DFT results

[r2SCAN with HSE06 band edges] a-SiO2 covered by MoPt (remark: a learned potential made the glass; doubtful): Schottky barrier Φ_p = 4.66 eV
[r2SCAN+rVV10] Ta2Se/single-layer MoTe2 contact: unrelaxed work of separation W_sep = 0.356 J m⁻², interlayer distance = 3.50 Å, work function Φ of the contact = 3.78 eV, shift of the vacuum level caused by the 2D overlayer = 0.226 eV
[r2SCAN+rVV10] orthorhombic CaSnO3(001) covered by body-centered cubic W(110), lattice match 2 (remark: this method failed a lab check: work of separation): interface separation energy = 3.40 J m⁻²
[r2SCAN+rVV10] Sb2Te3(0001) covered by Ca2AsI(0001): interface separation energy = 0.163 J m⁻², closest atomic contact across the interface = 3.98 Å, interface dipole Δ = -0.190 eV
[DFT (r2SCAN)] Al3Zn on amorphous HfO2 (remark: a learned potential made the glass; this method failed a lab check: effective work function on HfO₂): effective gate work function φ_m,eff = 3.50 eV
[r2SCAN+rVV10] Ru(0001)–BaWO4(001) (scheelite type) interface (remark: this method failed a lab check: a work of adhesion's change between two substrates): work of interfacial separation per unit area = 0.890 J m⁻², effective work of adhesion min(W_sep, 2γ_metal) = 0.886 J m⁻², contact angle = 137 degrees
[r2SCAN+rVV10] Bi4Si3O12(110) covered by YB6(110): closest atomic contact across the interface = 1.54 Å, interface dipole Δ = -0.853 eV
[HSE06 + spin-orbit coupling] InAsSb (Sb content 12.5%)/ZnMgTe (Zn content 68.75%) heterojunction grown on InAs(110) (remark: this method failed a lab check: barrier for electrons): conduction band offset of Zn0.6875Mg0.3125Te with respect to InAs0.875Sb0.125 = 1.61 eV
[r2SCAN+rVV10 with HSE06 band edges] BeS(110)/Ca3AsN(100) heterointerface: valence band offset of BeS with respect to Ca3AsN = -3.63 eV, conduction band offset of BeS with respect to Ca3AsN = -1.18 eV
[r2SCAN+rVV10] Bi2Te3/GaSe vdW heterojunction: interlayer binding energy = 12.7 meV Å⁻², interlayer distance = 3.61 Å, interface dipole Δ = 0.0416 eV
[r2SCAN+rVV10 with HSE06 band edges] TlBiS2(0001)/rhombohedral Al2O3(0001) heterointerface: valence band offset of TlBiS2 with respect to Al2O3 = 3.23 eV, conduction band offset of TlBiS2 with respect to Al2O3 = -4.57 eV
[r2SCAN+rVV10] Sb2Te3(0001) covered by CuBSe2(110): interface separation energy = 0.255 J m⁻², closest atomic contact across the interface = 3.49 Å, interface dipole Δ = -0.0681 eV
[r2SCAN+rVV10 with HSE06 band edges] P-3m1 SiTe2(0001) on P63/mmc BaNiO3(10-10) (remark: this method failed a lab check: a barrier's change between two metals on one substrate): Schottky barrier Φ_n = 1.89 eV, Schottky barrier Φ_p = 1.31 eV
[r2SCAN+rVV10] Ag3AsS4(010) covered by Ag(111) (remark: this method failed a lab check: work of separation): interface separation energy = 1.03 J m⁻²
[r2SCAN+rVV10 with HSE06 band edges] NaO(0001)/V2O5(001) heterointerface: valence band offset of NaO with respect to V2O5 = 1.65 eV, conduction band offset of NaO with respect to V2O5 = 2.79 eV
[r2SCAN+rVV10] ferroelectric orthorhombic HfO2(100) covered by Ta2O5(111), lattice match 2: interface separation energy = 1.76 J m⁻², closest atomic contact across the interface = 2.05 Å, interface dipole Δ = 0.195 eV
[r2SCAN+rVV10] MgB7(010) covered by BAs(110): interface separation energy = 2.20 J m⁻², closest atomic contact across the interface = 1.91 Å, interface dipole Δ = 1.01 eV
[r2SCAN+rVV10] Si(111) covered by Sr4As2O(001), lattice match 2: closest atomic contact across the interface = 2.59 Å
[r2SCAN+rVV10] Au(100) covered by Li(100), lattice match 3: interface separation energy = 2.63 J m⁻², closest atomic contact across the interface = 2.56 Å, contact potential = -2.05 eV
[r2SCAN+rVV10] Mo(110) on Ti-ended Ti2SnC(0001) (211 MAX structure): work of interfacial separation per unit area = 4.78 J m⁻², effective work of adhesion min(W_sep, 2γ_metal) = 4.78 J m⁻², contact angle = 65.2 degrees, interfacial distance = 2.39 Å
[r2SCAN+rVV10] K2PtCl6(111) covered by Pb(111): closest atomic contact across the interface = 2.99 Å, interface dipole Δ = -1.15 eV
[r2SCAN+rVV10] Pbam Ti9Se2(010) on Pm-3m LaMg(100): interface separation energy = 1.79 J m⁻², closest atomic contact across the interface = 2.75 Å, contact potential = 1.58 eV
[r2SCAN+rVV10] MgO(100) covered by TiAl3(001): closest atomic contact across the interface = 1.99 Å, interface dipole Δ = 2.01 eV
[r2SCAN+rVV10] Fm-3m PbS(100) on Pnnm FeAs2(101): interface separation energy = 1.00 J m⁻², closest atomic contact across the interface = 2.53 Å, interface dipole Δ = -0.868 eV
[r2SCAN+rVV10 with HSE06 band edges] P42/mnm MgSb2O6(001) on Fd-3m Ge(100), fit 2: valence band offset of MgSb2O6 with respect to Ge = -2.68 eV, conduction band offset of MgSb2O6 with respect to Ge = -0.0811 eV
[DFT (r2SCAN)] Bi4Ta2O11 (space group P-1): net magnetization = 0.00 μB/atom
[r2SCAN+rVV10] monoclinic HfO2(10-1) covered by LaCd(100): closest atomic contact across the interface = 2.39 Å, interface dipole Δ = -0.0242 eV
[r2SCAN+rVV10] RbSmO2(10-14) covered by CuGaSe2(110): interface separation energy = 0.669 J m⁻², closest atomic contact across the interface = 1.82 Å, interface dipole Δ = 2.05 eV
[r2SCAN with HSE06 band edges] a-ZrO2 covered by RuV (remark: a learned potential made the glass; doubtful): Schottky barrier Φ_p = 3.81 eV
[r2SCAN+rVV10 with HSE06 band edges] Y4C5(100) on MoO3(100) (remark: this method failed a lab check: a barrier's change between two metals on one substrate): Schottky barrier Φ_n = 0.233 eV, Schottky barrier Φ_p = 2.97 eV
[r2SCAN+rVV10] YCuO2(11-20) covered by CuSbS2(001): interface separation energy = 0.930 J m⁻², closest atomic contact across the interface = 2.30 Å, interface dipole Δ = 1.16 eV
[r2SCAN+rVV10] tetragonal GeO2(110) covered by hexagonal BN(0001): interface separation energy = 0.342 J m⁻², closest atomic contact across the interface = 2.63 Å, interface dipole Δ = -0.0549 eV